Computed values

We ran detailed balance with unit sticking on rev-vdW-DF2 on AlBr$_2$I on the mixed aluminum/scandium-terminated Al$_3$Sc (111) surface (remark: this method missed its lab check on binding energies; some starts fell apart, so it may be short-lived) and found that its log10 k$_{des}$ (s⁻¹) at 200 °C is -6.3, its log10 k$_{des}$ (s⁻¹) at 300 °C is -2.3 and its log10 k$_{des}$ (s⁻¹) at 400 °C is 0.5.

When the gas-phase dissociation ZnCl(dmae)⁺ (rearranged) → ZnCl + dmae⁺ (rearranged) (dmae: 2-dimethylaminoethoxo) is calculated with ωB97M-V//ωB97X-D3(BJ) (remark: not checked against measurements), the dissociation energy at 0 K is 0.84 eV.

When an adlayer of RhCp on Rh(211) (A = 1.78 nm²) is calculated with RPBE//rev-vdW-DF2 (remark: not checked against measurements), the adsorbate formation energy averaged over the layer, 4.5 nm⁻², with chemical potentials set by Rh(s), CH$_4$(g) and H$_2$(g) is 6.69 eV.

When the HfCl$_2$Br + Br channel of gas-phase HfCl$_2$Br$_2$ dissociation is calculated with PBE0-D3(BJ)//ωB97X-D3(BJ) (remark: not checked against measurements), the dissociation energy at 0 K is 4.51 eV.

When O on the N site in c-boron nitride (charge 0, spin 1/2, about Td symmetry, nucleus: N with 4 B at 1.56 to 1.57 Å, 3.88 Å from the atom with the most spin, mean of 12 alike) is calculated with DFT-HSE06 (remark: this charge is never the stable one; may not be the lowest state of this charge; not fully relaxed; the cell is far too small for this state), the ¹⁴N Fermi contact hyperfine constant is 12.2 MHz, the b(¹⁴N) in A∥ = a + 2b is 0.01 MHz, the ¹⁴N nuclear quadrupole coupling constant is 0.05 MHz, the site spin magnetisation (Voronoi-cell integration) is 0.004 electrons and the spin-up minus spin-down s occupation in the atom's PAW sphere is 0.004 electrons.

When single Sb atom on defective monolayer h-BN (free-standing, 4-atom vacancy: one B and its three first neighbours) is calculated with RPBE on r²SCAN+rVV10 geometries (remark: not checked against measurements), the permeation barrier across the sheet, referenced to the landing site is 2.66 eV.

We ran HSE06 ΔSCF on r²SCAN+rVV10 geometries on a surface Ti atom (bonded to 5 O, and to O of the adsorbate; 0.7 Å below the adsorbate-free surface's top heavy atom) beside intact adsorbed HCOOH on bare TiO$_2$ anatase (101) surface (surface concentration Γ = 0.86 nm⁻²) (remark: less sure for a transition metal in a compound) and found that its Ti 2p3/2 CLS relative to the substrate component is 0.13 eV.

We ran ωB97X-D3(BJ) on gaseous C6H5NH2 and found that its dipole moment is 1.51 D.

We ran rev-vdW-DF2 on cyclo[C(CHCH3)CHCHCHCH] adsorbed on Ru/Si-terminated CsCl-type RuSi(110) (remark: this method missed its lab check on binding energies) and found that its adsorption free energy in the harmonic approximation at 200 °C and 10 Pa is -0.30 eV, its adsorption free energy in the harmonic approximation at 300 °C and 10 Pa is -0.01 eV and its adsorption free energy in the harmonic approximation at 400 °C and 10 Pa is 0.28 eV.

When an inhibitor layer of butylsilane (bound by SiH3(nBu) → SiC4H11* + ½ H2) on bare TiN(100) (1.78 nm² cell) is calculated with rev-vdW-DF2//r²SCAN+rVV10 (remark: r2SCAN+rVV10 missed its lab check on layers' densities and losses; its electronic state is in doubt; the full layer is unfavourable at 200 °C and 100 Pa), the coverage at saturation, defined by site exhaustion or by further molecules gaining over 0.5 eV less than the first is 5.6 molecules per nm².

When a C atom (bonded to 2 H, O and C; one of 4 alike) of intact adsorbed Si(OEt)4 on HfO$_2$ (amorphous, 6.7 surface OH per nm²) (surface concentration Γ = 0.84 nm⁻²) is calculated with r²SCAN ΔSCF on r²SCAN+rVV10 geometries (remark: not checked against measurements; one small patch, and a learned potential made the glass; a bond of the surface opens), the core-level C 1s binding-energy shift (relative to C bonded to 2 H, O and C in gaseous Si(OEt)4) is -0.87 eV, the initial-state part of the C 1s shift (relative to C bonded to 2 H, O and C in gaseous Si(OEt)4) is 0.29 eV and the final-state (screening) part of the C 1s shift (relative to C bonded to 2 H, O and C in gaseous Si(OEt)4) is -1.16 eV.

When H interstitial in amorphous In-Ga-Zn-O (In:Ga:Zn = 5:1:3) (168-atom model no. 2, E$_F$ = E$_{CBM}$, chemical potential from ½H$_2$) is calculated with DD-PBE0 (remark: a learned potential made the glass; not checked against measurements; includes a lasting rearrangement of the glass), the lowest formation energy over all sites for a hydroxyl next to two trapped electrons at charge -1 is -0.33 eV.

When the gas-phase dissociation SnH2F → SnHF + H is calculated with CCSD(T)//ωB97X-D3(BJ) (remark: not checked against measurements), the dissociation energy at 0 K is 1.50 eV.

We ran scalar-relativistic Hartree-Fock on the F + W system (two neutral atoms in free space) (lowest state found, impact parameter b = 0, vs. E$_{cm}$) (remark: not checked against measurements) and found that its distance of closest approach r$_0$ at E = 300 eV is 0.696 Å, its distance of closest approach r$_0$ at E = 1000 eV is 0.4952 Å and its distance of closest approach r$_0$ at E = 3000 eV is 0.3382 Å.

We ran DFT-r2SCAN on an In atom (bonded to 6 O; 2.94 Å from the defect) at interstitial H (charge -1; as H on metal; nearest metals Zn at 1.5 Å, Ga at 2.5 Å, Ga at 2.7 Å, In at 2.9 Å and Ga at 3.0 Å) in non-crystalline InGaZnO$_4$ formed by cooling at 3 kelvin per picosecond (remark: not checked against measurements; a learned potential made the glass; usually not the lowest form at this charge; includes a lasting rearrangement of the glass; without the cell's charged background, about 0.2 eV higher per unit of positive charge; with the core hole its sign may differ) and found that its initial-state chemical shift of the In 1s binding energy from its mean in the defect-free film is -0.20 eV and its initial-state ΔBE(In 1s) vs. the same atom without the defect is -0.04 eV.

When MoO2Cl2 adsorbed on a full inhibitor layer of hexanethiol (bound by HexSH → C6H13* + S* + ½ H2; 2.6 per nm²), less one molecule per cell, on bare Mo(110) surface (supercell area of 1.54 nm²) is calculated with transition-state theory on rev-vdW-DF2//r²SCAN+rVV10 (remark: not checked against measurements; the inhibitors move aside, over an unknown barrier; with estimated vibrations), the Arrhenius activation energy E$_a$,des for desorption of the intact molecule, T = 400 °C is 4.04 eV, the 250 °C rate constant for desorption as the intact molecule, as log10(k/s⁻¹) is -20.8, the 400 °C rate constant for desorption as the intact molecule, as log10(k/s⁻¹) is -12.1 and the 550 °C rate constant for desorption as the intact molecule, as log10(k/s⁻¹) is -6.6.

We ran r²SCAN + Boltzmann transport with electron-phonon scattering on hafnium tin carbide MAX phase (remark: this method missed its lab check) and found that its ρ$_{ph}$ along the a axis at 295 K is 12.4 μΩ·cm, its phonon-limited electrical resistivity along c at 295 K is 26.7 μΩ·cm, its 295 K lattice-scattering resistivity ρ$_{ph}$ (harmonic mean over the three principal axes) is 15.1 μΩ·cm and its EMFP at 295 K (ρλ product / phonon-limited resistivity) is 9.02 nm.

When the gas-phase reaction BEt → B + Et is calculated with a collision-limit estimate on r²SCAN-D4//PBE0-D3(BJ) (remark: not checked against measurements), the log10 of the upper-bound first-order rate constant (s⁻¹) in the high-pressure limit at 200 °C is -20.7, the log10 of the upper-bound first-order rate constant (s⁻¹) in the high-pressure limit at 300 °C is -14.1 and the log10 of the upper-bound first-order rate constant (s⁻¹) in the high-pressure limit at 400 °C is -9.4.

When the V_Al–N complex in CuAl$_2$ (copper dialuminide) (space group #140) is calculated with RPBE on rescaled r²SCAN geometries (remark: not checked against measurements), the common logarithm of the vacancy content per matrix atom that puts half of the N in N–vacancy complexes at 100 °C is -3.9, the common logarithm of the vacancy content per matrix atom that puts half of the N in N–vacancy complexes at 400 °C is -2.5 and the common logarithm of the vacancy content per matrix atom that puts half of the N in N–vacancy complexes at 800 °C is -1.9.

When the Si(CH3)2* fragmentation step giving SiCH3* + CH3* on an Ir(111) slab is calculated with RPBE//rev-vdW-DF2, the activation energy from the adsorbed reactant is 0.33 eV.

When the gas-phase reaction Si(NMe2)3(NEtMe) → SiH(NMe2)3 + MeN=CHMe is calculated with r²SCAN-D4//PBE0-D3(BJ) (remark: not checked against measurements), the ΔH$_{rxn}$ at 298 K is 143.9 kJ/mol.

We ran PBE0-D3(BJ) on the gas-phase reaction In(OiPr) → In(OH) + propene (remark: not checked against measurements) and found that its ΔH$_{rxn}$ at 298 K is 67.8 kJ/mol and its ΔS(298 K, 1 bar) for the reaction is 161 J/(mol K).

When Co on the Si site in 4H-silicon carbide (lowest-energy structure taken separately for each charge) is calculated with DD-r²SCAN (remark: the spin is unsure; not checked against measurements), the relaxation volume ΔV$_{rel}$ of the -1 charge state, Fermi energy at the valence band edge is 3.8 Å^3, the defect relaxation volume in charge state -1 at E$_F$ = E$_{CBM}$ is 3.4 Å^3, the slope of defect formation energy vs. (001) biaxial tensile strain, charge state -1, Fermi level at VBM is -69 meV/%, the minimum ∂E$_{form}$/∂ε over orientations, uniaxial tension along [100] with lateral relaxation, charge state -1, Fermi level at E$_v$ is -35 meV/% and the maximum strain derivative of the defect formation energy over orientations, uniaxial tension along [100], charge state -1, Fermi level at the VBM is -13 meV/%.

We ran harmonic transition-state theory on r²SCAN+rVV10//rev-vdW-DF2 on the reaction Ti(N(CH3)2)3(Cp)* → Ti(cyclo[CCHCHCHCH])(N(CH3)2)3* + H* on Al-terminated γ-TiAl(110) (remark: the same calculation in rev-vdW-DF2 missed its lab check on barriers; the energy of spin polarization is rev-vdW-DF2's; the slab's lower magnetic state isn't used) and found that its base-10 logarithm of the forward reaction rate constant in s⁻¹ at 200 °C is 1.6, its base-10 logarithm of the forward reaction rate constant in s⁻¹ at 300 °C is 3.5, its base-10 logarithm of the forward reaction rate constant in s⁻¹ at 400 °C is 4.9, its lg(k$_{rev}$/s⁻¹) at 300 °C, site-normalised, unit coverages is -1.6 and its log10 γ at 300 °C, γ = reaction probability per gas-surface collision is -7.5.